Simulation summary

A (201)-oriented surface of AgMg2InSe4 [Cm, no. 8] was studied in r2SCAN+rVV10, where its γ_surf equals 0.6 J/m^2.
Within DFT-r2SCAN, a (1-10)-oriented surface of Nb48NiSi15 [P1, no. 1] (spin polarisation off) is found to have a γ_surf of 2.2 J/m^2.